First-principles data

BEEF-vdW on rev-vdW-DF2 geometries gives an ordered monolayer of the alkyne C10H18 (R-C≡CH → RCC* + ½ H2, R = octyl) on unmodified cobalt (0001) (4.76 molecules/nm², 1 per cell) (remark: not checked against measurements; uncertain by about 0.2 μB) a change in the ferromagnetic slab's spin moment on coating of -1.2 μB per molecule.